DFT results

## barium chromium osmium oxide (Ba₂CrOsO₆) in #225
PBE results
mass density: 7.94 g/cc
E_compound − E_competing phases: 129 meV per atom
cohesive energy: 5.57 eV/atom

## NaSbO₂ in #15
r²SCAN+rVV10 results
mass density: 4.92 g/cc
E_compound − E_competing phases: 16 meV per atom
cohesive energy: 4.06 eV/atom

## AgAuBr4 in P2/c
rev-vdW-DF2 results
mass density: 5.93 g/cc
E_compound − E_competing phases: 21 meV per atom

## potassium lanthanum antimonide (K₃LaSb₂) in #11
r2SCAN results
mass density: 3.52 g/cc
E_compound − E_competing phases: 67 meV per atom
cohesive energy: 2.75 eV/atom